r2SCAN molecular dynamics gives one impact of a neutral 25 eV Ar atom on Si(100)-(2×1), with one H on each dimer atom, after 3.4 exchanges per nm² of H for F (incident along the normal, on a line that passes 1.44 Å from F 1.5 Å above the top and 1.75 Å from Si at the top, slab at 0 K, depths below the host's highest atom, negative above it) (remark: one trajectory, not a mean) a gain in potential energy (at 39 fs) of 5.46 eV, a gain in potential energy (at 46.4 fs) of 8.77 eV, a gain in potential energy (at 79.4 fs) of 12.78 eV, a gain in potential energy (at 143.9 fs) of 14.97 eV, a gain in potential energy (at 190.4 fs) of 11.50 eV and a gain in potential energy (at 244.4 fs) of 10.67 eV.